First-principles data

clean (111) surface of copper, reaction Ru(EtCp)(dmpd) → C14H19Ru* + H* (by C-H scission; Ru(EtCp)(dmpd) = (2,4-dimethylpentadienyl)(ethylcyclopentadienyl)ruthenium) at a full inhibitor layer of acetylacetone (enol) (bound by Hacac → C5H7O2* + ½ H2; 2.7 per nm²), A = 1.48 nm², P = 10 Pa by transition-state theory on r2SCAN+rVV10 (remark: not checked against measurements; an unconfirmed saddle; the inhibitors move aside, over an unknown barrier; with estimated vibrations) → Arrhenius activation energy for reaction from the adsorbed state (250 °C) 2.00 eV, log₁₀ of the Arrhenius prefactor for the surface reaction starting from the adsorbed state, in s⁻¹, at 250 °C 14.1, log10 of the rate constant from the adsorbed state in s⁻¹ at 250 °C -5.2, log10 of the backward rate constant (s⁻¹) at 250 °C 5.3, log10 of the reactive uptake coefficient at 250 °C -18.2
amorphous Si2N2O with 1.7 NH2, 3.4 OH and 3.4 NH per nm², reaction O-H* + RuCp2 → O-Ru(C5H5)* + CpH (RuCp2 = bis(cyclopentadienyl)ruthenium), 1.18 nm² cell, gas at 10 Pa by transition-state theory on ωB97M-V//r2SCAN+rVV10 (remark: r2SCAN+rVV10 missed its lab check on sticking probabilities; its edge-sharing tetrahedra may be unusually reactive; one patch of a glass that a learned potential made; the slab has a lower form) → Arrhenius activation energy for reaction from the adsorbed state (250 °C) 2.57 eV, log10 of the rate constant from the adsorbed state in s⁻¹ at 250 °C -12.3, log10 of the backward rate constant (s⁻¹) at 250 °C 5.3, log10 of the site-normalized forward reaction rate in s⁻¹ at 250 °C, treating the reaction as irreversible -17.5
pristine (100) surface of TiN, reaction MoO2Cl2 → MoO2Cl2* (between the inhibitors) at a full inhibitor layer of isopropanol (bound by iPrOH → C3H7O* + ½ H2; 5.0 per nm²), less one molecule per cell,, A = 1.78 nm², P = 10 Pa by transition-state theory on rev-vdW-DF2//r2SCAN+rVV10 (remark: not checked against measurements; a lower path may exist; from a constrained structure, not a true saddle; the top may be a constrained point on the way into the layer; with estimated vibrations) → Arrhenius activation energy for reaction from the adsorbed state (400 °C) 0.60 eV, log10 of the rate constant from the adsorbed state in s⁻¹ at 400 °C 10.3, log10 of the backward rate constant (s⁻¹) at 400 °C -5.3, log10 of the reactive uptake coefficient at 400 °C -0.4
clean (0001) surface of ruthenium, reaction C4H7O2* + H2O → nPrCOOH + OH* at a full inhibitor layer of butanoic acid (bound by nPrCOOH → C4H7O2* + ½ H2; 6.3 per nm²), A = 1.57 nm², P = 10 Pa by transition-state theory on rev-vdW-DF2//r2SCAN+rVV10 (remark: r2SCAN+rVV10 missed its lab check on layers' densities and losses; includes a rearrangement of the surface; the saddle may be that of another motion) → Arrhenius activation energy for reaction from the adsorbed state (250 °C) 1.13 eV, log10 of the rate constant from the adsorbed state in s⁻¹ at 250 °C 2.3
hydroxylated m-HfO2(-111) (2.3 terminal OH/nm², 2.3 bridging OH/nm²), reaction O-H* + Hf(NMe2)4 → O-Hf(NMe2)3* + HNMe2 (Hf(NMe2)4 = tetrakis(dimethylamido)hafnium) at a full inhibitor layer of aniline (bound by aniline + OH* → C6H6N* + H2O; 4.6 per nm²), less one molecule per cell,, A = 1.31 nm², P = 10 Pa by transition-state theory on r2SCAN+rVV10 (remark: not checked against measurements; a higher saddle may lie on the way; from a constrained structure, not a true saddle; with estimated vibrations) → Arrhenius activation energy for reaction from the adsorbed state (250 °C) 3.45 eV, log₁₀ of the Arrhenius prefactor for the surface reaction starting from the adsorbed state, in s⁻¹, at 250 °C 6.5, log10 of the rate constant from the adsorbed state in s⁻¹ at 250 °C -26.7, log10 of the reactive uptake coefficient at 250 °C -39.7
clean (110) surface of tungsten, reaction C7H18NSi* + H2O → SiMe3(NEt2) + OH* at a full inhibitor layer of (diethylamino)trimethylsilane (bound by SiMe3(NEt2) → SiC7H18N* + ½ H2; 2.0 per nm²), A = 1.48 nm², P = 10 Pa by transition-state theory on r2SCAN+rVV10 (remark: this method missed its lab check on layers' densities and losses) → Arrhenius activation energy for reaction from the adsorbed state (250 °C) 1.00 eV, log₁₀ of the Arrhenius prefactor for the surface reaction starting from the adsorbed state, in s⁻¹, at 250 °C 13.1, log10 of the rate constant from the adsorbed state in s⁻¹ at 250 °C 3.4, log10 of the backward rate constant (s⁻¹) at 250 °C -3.6, −kB d ln k_des/d(1/T) of the gaseous product at 250 °C 0.81 eV, log10 of the prefactor of desorption of the gaseous product in s⁻¹ at 250 °C 18.0
hydroxylated α-cristobalite SiO2(101) (4.9 single silanols/nm²), reaction O-H* + MoCl5 → O-MoCl4* + HCl at a full inhibitor layer of (dimethylamino)trimethylsilane (bound by SiMe3(NMe2) + H* → SiC3H9* + C2H7N; 2.5 per nm²), less one molecule per cell,, A = 1.63 nm², P = 10 Pa by transition-state theory on r2SCAN+rVV10 (remark: not checked against measurements; an unconfirmed saddle; with estimated vibrations) → Arrhenius activation energy for reaction from the adsorbed state (400 °C) 0.38 eV, log₁₀ of the Arrhenius prefactor for the surface reaction starting from the adsorbed state, in s⁻¹, at 400 °C 10.7, log10 of the rate constant from the adsorbed state in s⁻¹ at 400 °C 7.9, log10 of the backward rate constant (s⁻¹) at 400 °C 10.4, log10 of the reactive uptake coefficient at 400 °C -4.0
amorphous MoO3, OH coverage 4.1 nm⁻² (native MoOx model), reaction O-H* + Ru(EtCp)2 → O-Ru(EtCp)* + EtCpH (Ru(EtCp)2 = bis(ethylcyclopentadienyl)ruthenium) at a full inhibitor layer of butanethiol (bound by BuSH + OH* → C4H9S* + H2O; 4.1 per nm²), less one molecule per cell,, A = 1.46 nm², P = 10 Pa by transition-state theory on optB88-vdW//r2SCAN+rVV10 (remark: not checked against measurements; a spectator ligand has slipped on or left its metal; from a constrained structure, not a true saddle; one patch of a glass that a learned potential made; with estimated vibrations) → Arrhenius activation energy for reaction from the adsorbed state (250 °C) 2.00 eV, log10 of the rate constant from the adsorbed state in s⁻¹ at 250 °C -6.0, log10 of the reactive uptake coefficient at 250 °C -12.1
β-Si3N4(0001) with 6.0 OH and 6.0 NH per nm², carrying the product of Ru(chd)(CO)3 → Ru(chd)(CO)2* + CO, reaction Ru(chd)(CO)2* + H2 → Ru(chd)(CO)2(H2) (which leaves the surface), A = 1.50 nm², P = 10 Pa by transition-state theory on HSE06-D3(BJ)//r2SCAN+rVV10 (remark: not checked against measurements; the reference surface relaxed to a lower form; the slab has a lower form) → Arrhenius activation energy for reaction from the adsorbed state (250 °C) 0.42 eV, log10 of the rate constant from the adsorbed state in s⁻¹ at 250 °C 8.3, log10 of the backward rate constant (s⁻¹) at 250 °C 7.7, log10 of the reactive uptake coefficient at 250 °C -4.7
clean (0001) surface of cobalt, reaction CoCp(CO)2 → C7H4CoO2* + H* (by C-H scission; CoCp(CO)2 = dicarbonyl(cyclopentadienyl)cobalt), A = 0.84 nm², P = 10 Pa by transition-state theory on r2SCAN+rVV10 (remark: this method missed its lab check on sticking probabilities; with estimated vibrations) → Arrhenius activation energy for reaction from the adsorbed state (250 °C) 0.90 eV, log₁₀ of the Arrhenius prefactor for the surface reaction starting from the adsorbed state, in s⁻¹, at 250 °C 13.3, log10 of the rate constant from the adsorbed state in s⁻¹ at 250 °C 4.6, log10 of the reactive uptake coefficient at 250 °C 0.0
hydroxylated (0001) surface of hexagonal La2O3 with 10.0 OH groups per nm², reaction [C6H5N]H* + Hf(NMe2)4 → [C6H5N]Hf(NMe2)3* + HNMe2 (Hf(NMe2)4 = tetrakis(dimethylamido)hafnium) at a full inhibitor layer of aniline (bound by aniline + OH* → C6H6N* + H2O; 3.3 per nm²), less one molecule per cell,, A = 1.20 nm², P = 10 Pa by transition-state theory on rev-vdW-DF2//r2SCAN+rVV10 (remark: not checked against measurements; the slab has a lower form; the surface has many forms, and lower ones may exist; with estimated vibrations) → Arrhenius activation energy for reaction from the adsorbed state (250 °C) 1.15 eV, log10 of the rate constant from the adsorbed state in s⁻¹ at 250 °C -0.5, log10 of the reactive uptake coefficient at 250 °C -13.4
hydroxylated m-ZrO2(-111) with 4.5 bridging OH/nm², reaction C2H5O* + H2 → EtOH + H* at a full inhibitor layer of ethanol (bound by EtOH + OH* → C2H5O* + H2O; 4.5 per nm²), A = 1.33 nm², P = 10 Pa by transition-state theory on rev-vdW-DF2//r2SCAN+rVV10 (remark: r2SCAN+rVV10 missed its lab check on layers' densities and losses) → Arrhenius activation energy for reaction from the adsorbed state (250 °C) 1.31 eV, log10 of the rate constant from the adsorbed state in s⁻¹ at 250 °C -1.6, log10 of the backward rate constant (s⁻¹) at 250 °C 10.2, −kB d ln k_des/d(1/T) of the gaseous product at 250 °C 0.88 eV, lg(k_des/s⁻¹) for gaseous product desorption, T = 250 °C 8.4, log10 of the reactive uptake coefficient at 250 °C -16.9
wurtzite CoO(0001) with 5.7 bridging OH per nm² (a model of cobalt's native oxide), carrying the product of Mo(CO)6 → Mo(CO)5* + CO, reaction Mo(CO)5* + H2 → Mo(CO)5(H2) (which leaves the surface), 1.40 nm² cell, gas at 10 Pa by transition-state theory on r2SCAN+rVV10 (remark: not checked against measurements) → Arrhenius activation energy for reaction from the adsorbed state (250 °C) 0.81 eV, log₁₀ of the Arrhenius prefactor for the surface reaction starting from the adsorbed state, in s⁻¹, at 250 °C 11.6, log10 of the rate constant from the adsorbed state in s⁻¹ at 250 °C 3.8, log10 of the backward rate constant (s⁻¹) at 250 °C 9.7, log10 of the reactive uptake coefficient at 250 °C -9.0
(2×1)-reconstructed Si0.5Ge0.5(100) with each dimer atom capped by one H, reaction Si-H* + MoF6 → Si-F* + MoHF5, A = 1.22 nm², P = 10 Pa by transition-state theory on HSE06-D3(BJ)//r2SCAN+rVV10 (remark: r2SCAN+rVV10 missed its lab check on sticking probabilities; an electron probably moves on adsorption; its electronic state is in doubt; one random arrangement of the alloy; the path was followed in a higher electronic state) → Arrhenius activation energy for reaction from the adsorbed state (250 °C) 0.91 eV, log10 of the rate constant from the adsorbed state in s⁻¹ at 250 °C 2.3
distorted cubic TaN(100), bare, reaction Ta(NMe2)5 → Ta(NMe2)4* + NMe2* (Ta(NMe2)5 = pentakis(dimethylamido)tantalum) at a full inhibitor layer of bis(dimethylamino)dimethylsilane (bound by SiMe2(NMe2)2 → SiC4H12N* + C2H6N*; 1.3 per nm²), less one molecule per cell,, A = 1.54 nm², P = 10 Pa by transition-state theory on rev-vdW-DF2//r2SCAN+rVV10 (remark: not checked against measurements; from a constrained structure, not a true saddle; its electronic state is in doubt; the ideal slab's distortion is peculiar to this cell; with estimated vibrations) → Arrhenius activation energy for reaction from the adsorbed state (250 °C) 0.09 eV, log10 of the rate constant from the adsorbed state in s⁻¹ at 250 °C 12.3, log10 of the backward rate constant (s⁻¹) at 250 °C 11.3, log10 of the site-normalized forward reaction rate in s⁻¹ at 250 °C, treating the reaction as irreversible 4.1
amorphous WO3 with 4.1 OH per nm² (a model of tungsten's native oxide), carrying the product of Mo(PhEt)2 → Mo(PhEt)* + PhEt, reaction Mo(PhEt)* + H2 → Mo(H2)* + PhEt, 1.46 nm² cell, gas at 10 Pa by transition-state theory on rev-vdW-DF2//r2SCAN+rVV10 (remark: not checked against measurements; a lower path may exist; from a constrained structure, not a true saddle; one patch of a glass that a learned potential made; the precursor's own reaction is doubtful; with estimated vibrations) → Arrhenius activation energy for reaction from the adsorbed state (250 °C) 1.15 eV, log10 of the rate constant from the adsorbed state in s⁻¹ at 250 °C 1.1, log10 of the reactive uptake coefficient at 250 °C -11.9
product state of O-H* + Ru(EtCp)(NC4H4) → O-Ru(EtCp)* + pyrrole on a-Ta2O5 at 4.7 OH nm⁻², reaction Ru(EtCp)* + H2 → RuH* + EtCpH, A = 1.27 nm², P = 10 Pa by transition-state theory on rev-vdW-DF2//r2SCAN+rVV10 (remark: not checked against measurements; a lower path may exist; one patch of a glass that a learned potential made; the slab has a lower form) → Arrhenius activation energy for reaction from the adsorbed state (250 °C) 1.21 eV, log10 of the rate constant from the adsorbed state in s⁻¹ at 250 °C 0.9, log10 of the backward rate constant (s⁻¹) at 250 °C 4.3, log10 of the site-normalized forward reaction rate in s⁻¹ at 250 °C, treating the reaction as irreversible -7.3